intermetallic TaRh2(010) surface (space group Cmmm) (17.9 Å thick film) was studied in r2SCAN+rVV10, where its work function equals 4.90 eV.